Simulation summary

Ni3Ga in I4/mmm, +0.75% uniaxial strain along [110] | HSE06 | density of states within about 0.2 eV of the Fermi level: 0.459 states/eV per atom | mean Fermi velocity: 4.667 10⁵ m/s | energy relative to the unstrained cell: 0.188 meV/atom | uniaxial stress, positive in tension: 0.801 GPa
Na2CdGeS4 in I-42m | vdW-DF3-opt2 | volume: 25 Å³ per atom
NiGe2P3 in Cm | r2SCAN | reflectance at 589 nm: 37.42 % | refractive index at 589 nm: 3.378 | extinction coefficient at 589 nm: 1.557 | refractive index at 193 nm: 1.451 | extinction coefficient at 193 nm: 2.545
Pd3In7 in Im-3m | r2SCAN (remark: doubtful) | density of states within about 0.4 eV of the Fermi level: 0.271 states/eV per atom
HgInTeI in P3m1, +1.6% biaxial strain in the (0001) plane | MACE-MPA-0+D3(BJ) (machine-learned potential) | energy relative to the unstrained cell: 2.462 meV/atom | mean in-plane stress, positive in tension: 0.670 GPa
Co5Cu3 in R-3m | PBEsol | magnetic moment: 1.0 μB per atom
rhombohedral Gd6UO12 | PBEsol | elastic constant C44: 61.82 GPa | largest spin moment on one atom: 6.764 μB | Poisson's ratio (Hill average): 0.316 | longitudinal speed of sound in a polycrystal: 5.153 km/s | transverse speed of sound in a polycrystal: 2.672 km/s | elastic Debye temperature: 366.3 K
Sn2P3O10 in Cm | PBEsol | volume: 13 Å³ per atom
LaMnAl6 in P4/mmm, spins ferromagnetic | MS-B86bl | magnetic moment: 0.4 μB per atom
RhCu7 in P-6m2, at 10 GPa | SCAN | calculated band gap: 0.0 eV
SnSSe in P6_3mc | TASK | hole mass (harmonic mean over directions): 0.822 m_e
CsAgO2 in Pmmm | r2SCAN | formation energy: -0.7 eV per atom
TaP (tantalum phosphide) in Fm-3m | PET-OMat-S (machine-learned potential) | shear modulus (Hill average): 72.93 GPa | Young's modulus (Hill average): 192.8 GPa | energy relative to the I41md structure: 517.8 meV/atom | Poisson's ratio (Hill average): 0.322 | longitudinal speed of sound in a polycrystal: 5.049 km/s | transverse speed of sound in a polycrystal: 2.589 km/s
SrPbH2O2ClBr in P3m1 | MS1 | hole mass (harmonic mean over directions): 1.834 m_e
Ti3Re8Al in P3m1 | MACE-MPA-0 (machine-learned potential) | formation energy: -0.1 eV per atom
V4Pt5Pd in P4/mmm | LDA | density of states within about 0.2 eV of the Fermi level: 0.779 states/eV per atom